Formula	Symmetry	Functional	Result
Li₂PbTe₃	Imm2	r2SCAN	calculated density 4.964 g/cm^3; average nearest-neighbor distance ⟨d_NN⟩ 2.758 Å; a-axis length 4.604 Å; length of lattice vector b 13.71 Å; unit-cell edge length c 6.402 Å; average distance from the Li site to its 4 nearest neighbors 2.759 Å
Sr3Cu2Mg2P4	P-3m1	r2SCAN	calculated density 3.902 g/cm^3; average nearest-neighbor distance ⟨d_NN⟩ 2.661 Å; a-axis length 4.190 Å; unit-cell edge length c 15.75 Å; average distance from the Cu site to its 3 nearest neighbors 2.419 Å
YScGa2N4	P4mm	HSE06	calculated density 5.973 g/cm^3; average nearest-neighbor distance ⟨d_NN⟩ 2.020 Å; a-axis length 3.272 Å; unit-cell edge length c 8.554 Å; average distance from the Ga site to its 6 nearest neighbors 2.212 Å
LiSe₃V	Cm	r2SCAN	calculated density 3.797 g/cm^3; average nearest-neighbor distance ⟨d_NN⟩ 2.311 Å; a-axis length 12.88 Å; length of lattice vector b 3.891 Å; unit-cell edge length c 5.738 Å; conventional unit cell angle β 116.3 degrees